Simulation summary

When a Si vacancy near the interface of pseudomorphic Si0.75Ge0.25 on Si(001) (2.1-Å depth into Si0.75Ge0.25 relative to interface 1, bonded to 4 Si atoms) is calculated with HISS (remark: one site in one model; a nearby site is lower; a lower state of another sort isn't counted; the same calculation in HSE06 missed its lab check), the effective correlation energy U_eff at charge state +1 is 0.19 eV, the effective correlation energy U_eff at charge state 0 is 0.64 eV and the effective correlation energy U_eff at charge state -1 is 0.26 eV.
When the dissociation of gaseous ZrCl4(NH3) into ZrCl4 and NH3 is calculated with B2GP-PLYP-D3(BJ)//ωB97X-D3(BJ) (remark: not checked against measurements), the 0 K bond dissociation energy is 0.96 eV.
We ran ωB97X-D3(BJ) on gaseous WO(OMe)⁻ (triplet, anion of: methoxooxotungsten) (remark: a ground state's spin is unsure) and found that its min. W-O distance (centre to ligand) is 1.734 Å, its longest W–O distance from the central atom to a ligand is 1.935 Å and its O-W-O bond angle is 159 deg.
We ran r2SCAN+rVV10//rev-vdW-DF2 on the decomposition of SiCl3* into SiCl2* and Cl* over Ni/Si-terminated NiSi(010) (lattice constants ordered b < a < c) (remark: the same calculation in rev-vdW-DF2 missed its lab check) and found that its forward activation barrier from the adsorbed reactant is 0.12 eV.
We ran r2SCAN on HSE06 geometries on an oxygen–titanium divacancy (VO–VTi) in rutile (TiO2) (q = -1, S = 1/2, approximately C1 symmetry) (remark: this charge is never the stable one) and found that its total spin population on the O atoms is 1.08 electrons and its total spin population on the Ti atoms is -0.08 electrons.
We ran HSE06 on a defect-free In-O bonding site near the interface of an a-SiO2 film on a-InGaZnO4 (model 2) (0.4 Å into the amorphous SiO2 from interface 1, total charge 0, reaction: among the atoms of In-O + HCl, a step that breaks In-O, In-O and In-O and forms In-O, In-O, In-Cl and Zn-O) (remark: one path at one site in one model; an end point may not be fully relaxed; may include a change elsewhere in the stack; the path dips below its end; not checked against measurements) and found that its ΔE = E_final − E_initial is 0.03 eV.
We ran HSE06 on r2SCAN+rVV10 geometries on polar orthorhombic HfO2 (space group Pca2₁) (epitaxially strained to the (001) plane of the polar phase at -2% biaxial strain, in its own lowest-energy orientation) (remark: not checked against measurements) and found that its calculated VBM–CBM gap is 6.11 eV.
When In at a substitutional site (InGe) in diamond-cubic Ge in #227 is calculated with DD-RSH-CAM (remark: this method missed its lab check), the highest stable charge state is 0.00 e and the lowest stable net charge is -1 e.
We ran r2SCAN+rVV10 on a rearranged form of hydroxylated hexagonal La2O3(0001), with OH, after replacing 0.8 OH per nm² by Br (1.20 nm² cell) and found that its mean QTAIM (Bader) atomic charge of added Br bonded to 3 La is -0.79 e and its mean Br-La bond length for added Br bonded to 3 La is 3.324 Å.
When a surface Zn atom (bonded to 4 O; 1.2 Å below the adsorbate-free surface's top heavy atom; one of 3 alike) beside reacted SiCl4 (split into Cl3Si (on O) and Cl (on Zn)) on hydroxylated wz-ZnO(0001) (5.6 μ-OH nm⁻²) (at a coverage of 0.92/nm²) is calculated with PBEsol ΔSCF on r2SCAN+rVV10 geometries (remark: its lab check passed, but had no case like this; the slab has an unscreened polarization field; the slab's own field lowers the top's lines by roughly 0.2 eV against the substrate's; its calibration, in a metal, may not carry over; other products may be lower), the BE(Zn 2p3/2) relative to E_vac of the surface prior to adsorption (single-line experimental calibration) is 1024.55 eV.
When a surface Zn atom (bonded to 3 O, and to O of the adsorbate; 1.7 Å below the adsorbate-free surface's top heavy atom) beside intact adsorbed HCOOH on bare, unpassivated amorphous InGaZnO4 (at a coverage of 0.86/nm²) is calculated with PBEsol ΔSCF on r2SCAN+rVV10 geometries (remark: its lab check passed, but had no case like this; one small patch, and a learned potential made the glass; at best metastable, as a reacted form is lower), the EB(Zn 2p3/2) − EB(substrate Zn 2p3/2) is 0.47 eV.
We ran r2SCAN+rVV10 on one He atom in compacted amorphous SiO2 (bottleneck of one cell, ring = 8 Si + 8 O, d(bottleneck center–nearest atom) = 1.91 Å in the unperturbed host, guest–host d_min = 2.16 Å for He···O) (remark: the glass is a bond-switching model) and found that its diffusion jump length λ is 4.6 Å, its largest shift in position of a glass atom from before to after the hop is 0.2 Å, its single-jump Ea from the less stable side (coarser settings) is 0.34 eV and its ΔE‡ for that one hop from the deeper to the shallower site (coarser settings) is 0.48 eV.
We ran HSE06 (partly with r2SCAN force constants) + T-matrix and Boltzmann transport on Ge on Al's site in wurtzite AlN in P63mc (charge +1, no free-carrier scattering, 1e20 defects/cm³, 300 K, relaxation-time approximation) (remark: the same calculation in r2SCAN missed its lab check on dopants that give free carriers; the defect's scattering is probably a little low) and found that its frequency below which phonons carry 50% of the heat is 3.6 THz and its mean free path below which phonons carry 50% of the heat is 390 nm.
We ran rev-vdW-DF2 on r2SCAN+rVV10 geometries on one Au atom on free-standing graphene with a six-atom hole (one ring) whose 6 rim atoms each carry one H (remark: the same calculation in r2SCAN+rVV10 missed its lab check) and found that its Eb at the lowest-energy site, relative to the free atom (positive = bound) is 0.78 eV, its transition-state energy relative to the isolated atom, for passage through the sheet is 0.76 eV, its energy of the most strongly bound site measured from the adatom state on the pristine sheet is -0.41 eV and its transition-state energy for passing through the sheet, relative to an adatom on the pristine sheet is 1.14 eV.
We ran r2SCAN-D4/SMD//B3LYP-D4 on the oxidation of the Si-Si bond in the silicon cluster model SiH2(SiH3)-SiH3 by H2O2 in aqueous solution (3 further explicit waters, etchant at 1 mol/L, a second alternative to the lowest path found, one-step oxidation) (remark: this method missed its lab check) and found that its Gibbs free energy of activation ΔG‡ at 25 °C for the greatest climb from the reactants or any previously reached minimum is 87.6 kJ mol⁻¹.
When the vacancy-F pair (V_Si–F_i) in 4H-SiC in #186 (4H polytype, charge -2, spin 1/2, on the quasi-cubic site of Si, about Cs symmetry, nucleus: Si with 4 C at 1.86 to 1.89 Å, 4.55 Å from the atom with the most spin, mean of 2 alike) is calculated with HSE06 (remark: rough, as it's sensitive to the k-mesh; the isotropic part lacks core polarization), the isotropic hyperfine interaction with the ²⁹Si nucleus is -2.31 MHz and the axial component b of the ²⁹Si hyperfine tensor (A∥ = a + 2b) is -1.68 MHz.
When GaAs in #216 (isotropic in-plane tensile strain, (110) orientation, out-of-plane lattice spacing optimized) is calculated with PBEsol (remark: not checked against measurements), the ideal biaxial tensile strength σid (first peak in true stress) is 12.0 GPa and the biaxial engineering strain at peak stress is 18 %.
When the reaction TiNF2* + H* → TiNF* + HF* on N/Ti-terminated TiN(100) is calculated with r2SCAN+rVV10//rev-vdW-DF2 (remark: the same calculation in rev-vdW-DF2 missed its lab check; freeing the products takes more than this barrier; a reactant or product has no intact minimum), the activation energy relative to the separately adsorbed reactants is 2.35 eV.
We ran optB88-vdW//r2SCAN+rVV10 on tricarbonyl(trimethylenemethane)ruthenium adsorbed on non-crystalline Al2O3 with an areal fluorine density of 7.2 atoms nm⁻² (simulation cell cross-section 1.11 nm²) (remark: not checked against measurements; one patch of a glass that a learned potential made; the slab has a lower form) and found that its molecular E_ads, negative for exothermic adsorption is -1.22 eV.
When a two-atom system of uncharged He and N in free space (lowest state found, head-on (180° c.m. scattering), c.m. energies) is calculated with scalar-relativistic Hartree-Fock (remark: not checked against measurements), the closest-approach distance at 1000 eV is 0.1143 Å and the closest-approach distance at 3000 eV is 0.0506 Å.
We ran ωB97M-V//ωB97X-D3(BJ) on the TaFCl3⁺ + F dissociation pathway of isolated TaF2Cl3⁺ (remark: not checked against measurements) and found that its ΔE of dissociation at 0 K is 2.12 eV.
When HMe-amd adsorbed on Al/Sc-terminated Al3Sc(111) (HMe-amd: N,N'-dimethylacetamidine) is calculated with rev-vdW-DF2 (remark: this method missed its lab check on binding energies), the ΔG of adsorption at 200 °C and a pressure of 10 Pa, harmonic adsorbate model is -0.21 eV, the ΔG of adsorption at 300 °C and a pressure of 10 Pa, harmonic adsorbate model is 0.10 eV and the ΔG of adsorption at 400 °C and a pressure of 10 Pa, harmonic adsorbate model is 0.41 eV.
We ran harmonic transition-state theory on optB88-vdW//rev-vdW-DF2 on C–Si bond scission of adsorbed SiC to C* and Si* on Mo(321) (remark: the same calculation in rev-vdW-DF2 missed its lab check on barriers) and found that its base-10 logarithm of the forward reaction rate constant in s⁻¹ at 200 °C is 6.7, its base-10 logarithm of the forward reaction rate constant in s⁻¹ at 300 °C is 7.8, its base-10 logarithm of the forward reaction rate constant in s⁻¹ at 400 °C is 8.5 and its log10 kb (s⁻¹ per site, unit coverages) at 300 °C is 7.6.
When an In atom (bonded to 5 O; 3.81 Å from the defect) at an O vacancy holding one H (charge +1; as H on metal; the missing O was bonded to 3 In; nearest metals In at 2.1 Å, In at 2.2 Å, In at 2.3 Å, In at 3.5 Å and In at 3.8 Å) in amorphous In-Ga-Zn oxide (In:Ga:Zn = 10:1:1) is calculated with HSE06 on r2SCAN geometries (remark: such values missed their lab check, which had only other elements; a learned potential made the glass), the nuclear quadrupole interaction constant C_Q(¹¹⁵In) is 221 MHz.